Calculated properties

According to r2SCAN, a (001)-cut slab of V₂W₅ (t_film ≈ 14 Å, surface ∥ parent {310}_cubic, outermost W → Cr) (remark: doubtful) has a net magnetic moment μ of 0.2 μB/atom.

At the HSE06 level, the (110) surface of Ti3Ru (Fm-3m) (4.4 Å film) shows a net magnetic moment μ of 0.9 μB/atom.

According to HISS, monoclinic Ni₄Au₂Ag₃ (C2/m, No. 12) has a net magnetic moment μ of 0.4 μB/atom.

According to SCAN+rVV10, Tl2VClF5 (I4mm) has a net magnetic moment μ of 0.1 μB/atom.

According to PBEsol, a (11-20) film of CuFeSb (about 8 Å thick) has a net magnetic moment μ of 0.8 μB/atom.

According to r2SCAN, the (110) surface of tetragonal MnCoGa (I4mm, No. 107) (10.4 Å slab) has a net magnetic moment μ of 1.7 μB/atom.

At the HISS level, the (110) surface of L21 MnRh₂Al (8.4 Å slab) shows a net magnetic moment μ of 1.3 μB/atom.

At the PBEsol level, the (101̄0) surface of trigonal FeCo₃Pd₂ (P3̄m1, No. 164) (4.5 Å slab) shows a net magnetic moment μ of 1.5 μB/atom.

According to PBEsol, rhombohedral NiCu (R3̄m, No. 166) has a net magnetic moment μ of 0.2 μB/atom.

At the r2SCAN level, the (001) surface of Hf2CoNi6 (C2/m) (17.8 Å film) shows a net magnetic moment μ of 0.3 μB/atom.

According to r²SCAN+rVV10, the (11-20) surface of Co3Cu (R-3m) (7.4 Å film) has a net magnetic moment μ of 1.4 μB/atom.

At the LDA level, 2H-VS2 (P63/mmc) shows a net magnetic moment μ of 0.0 μB/atom.